Computed values

With r2SCAN+rVV10, we obtain for the (011) surface of Cs2BaIr (Cmcm) a work function φ of 1.9 eV.

Calculations on the (11-20) surface of YAlGe (P63/mmc) with r²SCAN yield a work function φ of 4.1 eV.

Calculations on the (110) surface of Ac3C4 (Cmmm) with r²SCAN yield a work function φ of 3.0 eV.

With r²SCAN, we obtain for the (2 1 0) surface plane of cubic TaTc (Pm-3m, No. 221) a work function φ of 4.1 eV.

Calculations on the (110) surface of Ta2GeSi3 (P4mm) with r²SCAN yield a work function φ of 4.4 eV.

Calculations on the (210) surface of W3Al (Fm-3m) with r²SCAN yield a work function φ of 4.1 eV.

Calculations on the (1 1 0) surface plane of cubic TiB₁₂ (Fm-3m, No. 225) with r²SCAN yield a work function φ of 4.4 eV.

With r²SCAN, we obtain for the (101) surface of Mn3Ni2Zn (C2/m) a work function φ of 4.4 eV.

With r²SCAN, we obtain for the (10-10) surface plane of hexagonal FeZn₃ (P6₃/mmc, No. 194) a work function φ of 4.5 eV.

Calculations on the (1 1 4) surface plane of tetragonal Y₂MgAg₆ (I4/mmm, No. 139) with r²SCAN yield a work function φ of 3.4 eV.

With GGA-PBEsol, we obtain for the (0001) surface plane of hexagonal SrNi₂Ge (P6₃/mmc, No. 194) (spin polarisation off) a work function φ of 2.2 eV.

With r²SCAN, we obtain for the (1 1 0) surface plane of orthorhombic HoAu (Cmcm, No. 63) a work function φ of 3.9 eV.

With r²SCAN, we obtain for the (30-32) surface plane of hexagonal LuPtSn (P-62m, No. 189) a work function φ of 4.0 eV.

With r²SCAN, we obtain for the (1 1 6) surface plane of tetragonal LiGe (I4₁/amd, No. 141) a work function φ of 3.8 eV.

With GGA-PBEsol, we obtain for the (2 2 1) surface plane of cubic Nb₆AlSn (Pm-3, No. 200) a work function φ of 4.0 eV.

Calculations on the (150) surface of ZnCr2N3 (Immm) with r²SCAN yield a work function φ of 4.5 eV.

Calculations on the (1 1 2) surface plane of tetragonal Ta₂Nb₆O (I4/mmm, No. 139) with r²SCAN yield a work function φ of 3.8 eV.

Calculations on the (3 1 1) surface plane of cubic CoAl₂ (Fm-3m, No. 225) (spin polarisation off) with r²SCAN yield a work function φ of 4.3 eV.

With r²SCAN, we obtain for the (0 2 1) surface plane of orthorhombic NbZn₂Ga (Cmcm, No. 63) a work function φ of 4.3 eV.

Calculations on the (1 0 1) surface plane of tetragonal Zr₂N (P4₂/mnm, No. 136) with r²SCAN yield a work function φ of 3.0 eV.

Calculations on the (2 2 1) surface plane of cubic LiPtAl₂ (Fm-3m, No. 225) with GGA-PBEsol yield a work function φ of 3.8 eV.

Calculations on the (1 0 0) surface plane of monoclinic Y₂Zr₃Rh₂ (C2/c, No. 15) with r²SCAN yield a work function φ of 2.6 eV.

With r²SCAN, we obtain for the (0 0 1) surface plane of tetragonal KCu₄Se₃ (P4/mmm, No. 123) a work function φ of 1.9 eV.

With r2SCAN+rVV10, we obtain for the (0001) surface plane of rhombohedral Ba₄PdAs₂ (R-3m, No. 166) a work function φ of 2.6 eV.